Calculated properties

Calculations on a surface Si atom (bonded to 3 Si, and to O of the adsorbate; 0.4 Å below the adsorbate-free surface's top heavy atom) beside reacted W(CO)6 (split into C5O5W (on Si) and CO (on Si)) on bare Si(100) in the p(2×2) buckled-dimer reconstruction (coverage 0.85 per nm²) with r2SCAN on r2SCAN+rVV10 geometries (remark: other products may be lower) yield an atoms-in-molecules (AIM) charge on Si in the ground state of 0.21 e and a net Bader charge of the core-ionized silicon atom, core-hole charge included of -0.53 e. With DFT-LDA, we obtain for the 8-formula-unit perovskite SrTiO₃ cell containing 1 Ga in place of Ti and 1 H on interstitial sites (lowest arrangement found, stress-free, space group Pm, pseudocubic axes a ≤ b ≤ c, single domain at 0 K and fixed strain) (remark: the same calculation in r2SCAN+rVV10 missed its lab check; functionals disagree on whether it's polar; the cell is polar, so this may be a frozen ferroelectric's response; omits the quantum motion that keeps real SrTiO3 non-polar) an effective k value along c over ±1 MV/cm of 140, a P_ind along c (E = 1 MV/cm) of 12.28 μC/cm² and a stored energy density at 1 MV/cm along the c axis of 4.62 J/cm³. With r2SCAN+rVV10, we obtain for the ligand transfer F* + SiCl2(CH3)2 → Cl* + SiFCl(CH3)2, which hands Cl to a top Hf atom (originally bonded to 5 F and 3 O) on fluorinated (1̄11)-oriented slab of monoclinic HfO₂ with 18.3 × 10¹⁴ fluorine atoms per cm² (1.31 nm² cell) (remark: the ligand ends on another atom; the starting site has a lower form; the surface is metastable, as it has a lower form) a ZPE correction to the reaction energy (separated reactants → separated products) of 0.00 eV. Calculations on a two-atom system of uncharged F and Lu in free space (lowest electronic state found, classical scattering by the repulsive part of the potential, by centre-of-mass energy) with scalar-relativistic CCSD(T) (remark: not checked against measurements) yield a transport cross-section σtr at E = 100 eV of 2.87 Å², a transport cross-section σtr at E = 300 eV of 1.78 Å², a transport cross-section σtr at E = 1000 eV of 0.947 Å² and a transport cross-section σtr at E = 3000 eV of 0.468 Å². With transition-state theory on ωB97M-V//r2SCAN+rVV10, we obtain for the reaction Mo(cht)(CO)3 → Mo(cht)(CO)2* + CO (Mo(cht)(CO)3 = tricarbonyl(cycloheptatriene)molybdenum) on β-Si₃N₄(0001) with mixed OH/NH termination (6.0 and 6.0 groups per nm², respectively) (1.50 nm² cell, gas at 10 Pa) (remark: r2SCAN+rVV10 missed its lab check on sticking probabilities; a higher saddle may lie on the way; the slab has a lower form) an Arrhenius parameter Ea for the rate constant from the adsorbed state at 250 °C of 1.45 eV, a log10 of the first-order rate constant for reaction of the adsorbed species, in s⁻¹, at 250 °C of -1.4, a log10 of the back-reaction rate constant in s⁻¹ at 250 °C of 5.7 and a log10 of the reaction probability at 250 °C of -12.3. With r2SCAN meta-GGA, we obtain for a Ga atom (bonded to 4 O; 3.71 Å from the defect) at interstitial H (charge -1; as H on metal; nearest metals In at 1.7 Å, Ga at 3.1 Å, Ga at 3.5 Å, Zn at 3.7 Å and Ga at 3.7 Å) in low-density amorphous InGaZnO₄ (5.24 g/cm³) (remark: not checked against measurements; a learned potential made the glass; usually not the lowest form at this charge; without the cell's charged background, about 0.2 eV higher per unit of positive charge; with the core hole its sign may differ) a Ga 1s binding energy shift in the initial-state approximation, relative to the Ga mean in the pristine film of 0.10 eV and an initial-state chemical shift of the Ga 1s XPS binding energy from the same atom's defect-free value of -0.20 eV. Calculations on the gas-phase dissociation BH(NEt2) → BH + NEt2 with B2GP-PLYP-D3(BJ)//ωB97X-D3(BJ) (remark: not checked against measurements) yield a dissociation energy at 0 K of 4.70 eV. Calculations on antipolar orthorhombic (Pbca) ZrO2 with Al on 6.25% of the cation sites, Ga on 6.25% of the cation sites and compensating vacancies on 3.12% of the O sites (stress-free, one quasi-random Zr28Al2Ga2O62 cell) with DFT-LDA (remark: not checked against measurements; the polar phase is strongly distorted) yield an energy relative to the polar o-phase (Pca2_1) of 17.9 meV per formula unit. Calculations on the interfacial carbon interstitial in coincidence-matched RuAl(110)/Ti(0001) (most stable interstitial site, one solute atom per 1.26 nm², matched at 10:18 surface cells, rotated by 5.3°, Ti strained by -2.2% and -4.2%) with r2SCAN meta-GGA (remark: not checked against measurements; an idealized interface, with no sites tried inside the Ti) yield an interstitial segregation energy with respect to bulk RuAl (negative if segregation is exothermic) of -1.59 eV. Calculations on gaseous GaCl(NMe3) (name: chloro(trimethylamine)gallium) with B2GP-PLYP-D3(BJ)//ωB97X-D3(BJ) (remark: not checked against measurements; more diffuse functions might bind the anion more; the ion is at best metastable; a dipole-bound anion wouldn't show in this basis) yield an adiabatic EA of -0.13 eV. With ωB97M(2)//PBE0-D3(BJ), we obtain for the gas-phase reaction Si(NMe2)4 + H2O → Si(NMe2)3(OH) + HNMe2 (remark: not checked against measurements) a reaction enthalpy ΔHr at T = 298 K of -40.3 kJ mol⁻¹. With r2SCAN + Landauer transport, we obtain for (101)-twinned MnP-type NiSi with Ni replaced by Si at the twin boundary (0.99 solute atoms per nm²) (remark: this method missed its lab check on pure metals' clean boundaries; a lower structure may exist; may not be converged) a solute-induced increase in specific grain boundary resistance of -0.16 fΩ m², a resistance–area product (RA) of 1.52 fΩ m², a mean electron reflectance of 48.6 % and a Landauer–Büttiker conductance per unit area of 0.3206 ×10¹⁵ S/m². With optB88-vdW//r2SCAN+rVV10, we obtain for the reaction imidazole → C3H3N2* + H* (by C-H scission) on pristine Cu(111) (0.88 nm² cell) (remark: not checked against measurements) a ΔEr for forming the adsorbed products from the non-interacting reactants of -0.54 eV. With HSE06 hybrid DFT, we obtain for a threefold-coordinated Ga with a dangling bond, bonded to two As and one O, near the interface of Al₂O₃ on the Ga-terminated GaAs(001) surface (0.8 Å into the GaAs from interface 1, the upper cation-terminated (001) face of GaAs against Al2O3, total charge -1, reaction: Ga-H + H in a bond of the channel → bare Ga + H2) (remark: one path at one site in one model; the H2 is bound to the site; an end point may not be fully relaxed; the path dips below its start; not checked against measurements) an Ea,fwd of 0.99 eV and a ΔE = E_final − E_initial of 0.87 eV. With LAK on r2SCAN geometries, we obtain for an O atom (bonded to 2 Ga and 1 Zn; 2.38 Å from the defect) at an O vacancy holding two H (charge +2; as one H on metal and a hydroxyl; the missing O was bonded to 1 In and 2 Ga; nearest metals Ga at 2.0 Å, In at 2.0 Å, Ga at 2.5 Å, Zn at 3.5 Å and Ga at 3.5 Å) in amorphous In-Ga-Zn-O (In:Ga:Zn = 2:3:1) (remark: such values missed their lab check; a learned potential made the glass) a ¹⁷O quadrupolar coupling constant C_Q of 5.02 MHz. With r2SCAN + T-matrix and Boltzmann transport, we obtain for indium-site lead (Pb_In) in cubic InP (space group F4̄3m, no. 216) (charge +1, no free-carrier scattering, 1e20 defects/cm³) (remark: this method missed its lab check on dopants that give free carriers; the defect's scattering is probably a little low) a κ_lat(200 K) of 40.0 W/m-K, a κ_lat(400 K) of 22.2 W/m-K and a κ_lat(600 K) of 15.1 W/m-K. Calculations on a vacancy–hydrogen defect pair (v_N–Hᵢ) in wurtzite GaN (charge 0, Cs symmetry, local vibrational mode: the highest of 3, an asymmetric Ga-H-Ga stretch) with r2SCAN meta-GGA (remark: rough, as the stretch pulls hard on its neighbours) yield an ω_harm of 1788 cm^-1 and a wavenumber ν̃ in the harmonic approximation for ²H on the defect's H site of 1276 cm^-1. With r2SCAN with HSE06 band edges, we obtain for yttrium-site antimony (Sb_Y) in trigonal YOF (remark: such peaks were too low in GaN) a peak emission energy Eem for electron capture at charge +2 (if radiative) of 1.98 eV. Calculations on the gas-phase dissociative ionization e⁻ + 4-NCC6H4NH2 → C7H5N2 (SMILES N#Cc1ccc([NH])cc1) + H⁺ + 2 e⁻ (parent molecule: 4-aminobenzonitrile) with ωB97M-V//ωB97X-D3(BJ) yield a 0 K thermochemical threshold energy of 17.44 eV. Calculations on an O atom (neighbours Ga at 1.89 Å (which has 5 O), Ga at 1.92 Å (4 O), In at 2.26 Å (6 O), In at 2.26 Å (5 O)) in amorphous In-Ga oxide (In:Ga = 1:1) (defect-free, quenched sample 4) with r2SCAN meta-GGA (remark: not checked against measurements; a learned potential made the glass) yield an O 1s binding energy shift in the initial-state approximation, relative to the O mean in the pristine film of 0.80 eV. With HISS, we obtain for near-interfacial V_O defect containing 2 added F atoms, a-SiO₂ on a-InGaZnO₄ (2.2 Å into the amorphous InGaZnO4 from interface 1) (remark: one site in one model; a lower structure may be missing; not checked against measurements) a reaction energy of passivation with F₂ as the atomic reservoir, EF at midgap of amorphous InGaZnO₄ (negative if exothermic) of -5.39 eV and a ΔE for passivation by 2 HF with H₂ released, negative if exothermic, EF at mid-gap of a-InGaZnO₄ of 0.69 eV. With B2GP-PLYP-D3(BJ)//ωB97X-D3(BJ), we obtain for the gas-phase dissociative ionization e⁻ + Mo(C2Me2)(CO)4 → Mo(C2Me2)(CO)3 + CO⁺ + 2 e⁻ (C2Me2: 2-butyne) (remark: not checked against measurements) a 0 K thermochemical threshold energy of 15.80 eV. With CCSD(T)//ωB97X-D3(BJ), we obtain for the ionizing collision of an electron with a free RuO(OH) molecule producing Ru(OH) + O⁺ + 2e (remark: not checked against measurements; some of this molecule's thresholds have a large triples correction; a ground state's spin is unsure) a 0 K thermochemical threshold energy of 19.05 eV. With r2SCAN+rVV10, we obtain for a single Bi adatom on Co(0001) (remark: this method missed its lab check on barriers; the program warned about an electronic state) an adatom migration barrier for hopping in the most favorable direction of 0.057 eV. Calculations on gaseous GeMe3(NC4H8)⁺ (doublet, cation of: trimethyl(pyrrolidino)germane) with ωB97X-D3(BJ) yield a Ge–C interatomic distance (central atom to ligand) of 1.930 Å, an internuclear separation R(Ge–N) of 1.972 Å, a smallest ∠(C–Ge–C) of 115 °, a largest ∠C–Ge–C of 116 °, a minimum bond angle θ(C–Ge–N) of 101 ° and a largest C–Ge–N bond angle of 104 °. Calculations on the elementary step Al(C₂H₅)F₂* → Al(C₂H₅)F* + F* at the Al/Ir-terminated (110) surface of IrAl with optB88-vdW//rev-vdW-DF2 (remark: the same calculation in rev-vdW-DF2 missed its lab check) yield an activation energy from the adsorbed reactant of 0.70 eV and an energy of the activated complex relative to the reactant in the gas phase of -1.54 eV. With r2SCAN meta-GGA, we obtain for a Ga atom (neighbours O at 1.84, 1.89 and 1.89 Å; nearest metal Ga at 3.03 Å; 1.77 Å from the defect) with the most spin in its sphere at an O vacancy (charge +1; the missing O was bonded to 3 Ga; nearest metals Ga at 1.8 Å, Ga at 1.8 Å, Ga at 2.6 Å, Ga at 3.5 Å and Ga at 3.5 Å) in gallium zinc oxide (amorphous, 2 Ga per 1 Zn) (remark: a learned potential made the glass; this form is never the stable one in HSE06) an integrated s spin density within the atom's PAW sphere of 0.124 electrons, a p-orbital spin population in the atom's PAW sphere of 0.107 electrons and a nd↑ − nd↓ in the atom's PAW sphere of 0.006 electrons. With B2GP-PLYP-D3(BJ)//ωB97X-D3(BJ), we obtain for the gas-phase dissociative ionization e⁻ + MoCl4(NCMe) → MoCl3(NCMe)⁺ + Cl + 2 e⁻ (NCMe: acetonitrile) (remark: not checked against measurements) a 0 K thermochemical threshold energy of 10.38 eV. Calculations on scandium-site hafnium (Hf_Sc) in cubic Sc₂O₃ (space group Ia3̄, no. 206) (on the 24d site with 6 O neighbours at a mean 2.12 Å) with HSE06 hybrid DFT (remark: this charge state isn't settled) yield a r_min(Hf–O), charge state q = +1 of 2.06 Å, a Hf off-site displacement, q = +1 of 0.01 Å, a r_min(Hf–O), charge state q = -1 of 2.06 Å and a Hf off-site displacement, q = -1 of 0.25 Å. With B2GP-PLYP-D3(BJ)//ωB97X-D3(BJ), we obtain for the ionizing collision of an electron with a free CF₂BrI molecule producing CFBrI + F⁺ + 2e (remark: this method's mean absolute error is over its lab check's limit) a 0 K thermochemical threshold energy of 22.04 eV. With r2SCAN+rVV10, we obtain for a full inhibitor layer of bis(dimethylamino)dimethylsilane (bound by SiMe2(NMe2)2 → SiC4H12N* + C2H6N*) on bare C54 TiSi₂(001) surface (1.57 nm² cell, 1.3 molecules per nm²) (remark: the slab has a lower form) a widest opening diameter with the most weakly bound molecule removed of 6.6 Å, a surface coverage θ from the molecules' van der Waals radii of 0.80, a maximum pinhole diameter of 2.4 Å and an average layer height above the surface, taken at the molecules' uppermost atoms of 4.4 Å. With ωB97X-D3(BJ), we obtain for the gas-phase reaction Ru(tmm)(CO)2 + SiH3NHSiH3 → RuH(N(SiH3)2)(tmm)(CO)2 (second reactant: a molecular model of an imide bridge; surface modeled: silicon nitride; tmm: trimethylenemethane) a molar activation entropy from infinitely separated reactants along the singlet reaction path at 1 bar and 298 K of -197.7 J/(mol K) and a ΔZPVE from the separated reactants to the singlet TS of -4.7 kJ mol⁻¹.